Calculated properties

Calculations on CsVMoO6 (P3, trigonal) with r²SCAN yield an n-type DOS effective mass of 8.7 m0, an electron effective density of states (Nc) at room temperature of 6.4e+20 cm^-3, an energy separation between the two lowest conduction bands of 0.24 eV, a mh of 4.5 m0, a hole density-of-states effective mass of 5.8 m0 and an effective density of states for holes at room temperature of 3.5e+20 cm^-3.
With r²SCAN+rVV10, we obtain for PtVS4 (P1, triclinic) an electron effective mass in a direction tilted 6 degrees from the a axis of 0.47 m0, a me* at 8° from b of 6.5 m0 and a me* at 8° from the ab-plane normal of 13 m0.
With HSE, we obtain for LaY3Sc4O12 (Pm, monoclinic) a theoretical bandgap energy of 6.14 eV.
Calculations on MoGaGe (P3212) with r²SCAN yield a magnitude of CQ(Ga) of 28.2 MHz, a maximum gallium nuclear quadrupole resonance (NQR) frequency of 14.3 MHz, a Vzz at the Ge nucleus of -6.90 ×10²¹ V/m², an asymmetry parameter of the electric field gradient at Ge of 0.36, a magnitude of CQ(Ge) of 32.7 MHz and a maximum germanium nuclear quadrupole resonance (NQR) frequency of 5.40 MHz.
With r²SCAN+U, we obtain for Cs4Rb2ZnCoO5 (Cm) a theoretical bandgap energy of 1.99 eV.
With r²SCAN+U+rVV10 shifted to the HSE06 gap, we obtain for KAgCoCl5 (C2/c, monoclinic) a theoretical onset–gap separation (E_onset − E_gap) of 0.01 eV, a direct absorption edge (α = 10 μm⁻¹) of 1.24 eV, a linear absorption coefficient (direct transitions, 589 nm) of 13 per μm and an ideal solar cell efficiency for a 0.5 μm thick absorber with direct absorption only of 32.8 %.
With r²SCAN+rVV10, we obtain for Y6RuI10 (P-1, triclinic) a Vzz at the Ru nucleus of 40.1 ×10²¹ V/m², an asymmetry parameter of the electric field gradient at Ru of 0.04, a magnitude of CQ(Ru) of 446 MHz and a maximum ruthenium nuclear quadrupole resonance (NQR) frequency of 134 MHz.
With r²SCAN, we obtain for HfTi2Zn (P4/mmm, tetragonal) a dNN(Hf–Zn) of 2.90 angstrom and a shortest Ti–Ti bond length of 2.90 angstrom.
Calculations on Dy2CdS4 (Fd-3m, cubic) with r²SCAN+rVV10 shifted to the HSE06 gap (remark: 4f levels left out) yield a static index of refraction (electronic only) of 2.35, an optical permittivity ε_opt of 5.54, an index of refraction at 589 nm of 2.52, a direct absorption edge (α = 1 μm⁻¹) of 3.14 eV, a theoretical onset–gap separation (E_onset − E_gap) of 1.12 eV and a direct absorption edge (α = 10 μm⁻¹) of 3.77 eV.
Calculations on AlPO4 (P21) with r²SCAN yield an n-type DOS effective mass of 0.57 m0, an electron effective density of states (Nc) at room temperature of 1.1e+19 cm^-3, an energy separation between the two lowest conduction bands of 2.10 eV, a mh of 3.3 m0, a hole density-of-states effective mass of 6.9 m0 and an effective density of states for holes at room temperature of 4.5e+20 cm^-3.
Calculations on Y2ScNi (Pnma, orthorhombic) with r²SCAN yield a worst-axis resistivity scaling figure of merit ρ0 × λ of 37.2 ×10⁻¹⁶ Ω m².
Calculations on 99Ru Mössbauer spectroscopy of La5Ru2 (C2/c, monoclinic) with r²SCAN yield a Ru isomer shift δ (vs. Ru metal) of 0.15 mm/s, a signed quadrupole coupling constant (QCC) of Ru of 0.90 mm/s, a Vzz at the Ru nucleus of 11.6 ×10²¹ V/m² and an asymmetry parameter of the electric field gradient at Ru of 0.24.
With HSE, we obtain for ZnCoAl4O8 (F-43m, cubic) a theoretical minimum vertical gap between the valence and conduction bands of 5.06 eV.
With r²SCAN+rVV10, we obtain for CeI2Br2 (C2/c, monoclinic) a barycentre of the filled part of the Br 4p band referenced to the valence band edge Ev of -1.26 eV.
With r²SCAN+rVV10, we obtain for C12H10CoN8 (P-1, triclinic) an electron effective mass along an axis tilted 10 degrees from [1−1−1] of 33 m0.
With r²SCAN, we obtain for Y2MnAlC (P4/mmm, tetragonal) a Bader partial charge averaged over Y sites of 1.59 e, a Bader partial charge averaged over Mn sites of 0.31 e, a Bader partial charge averaged over Al sites of -1.49 e and a Bader partial charge averaged over C sites of -2.02 e.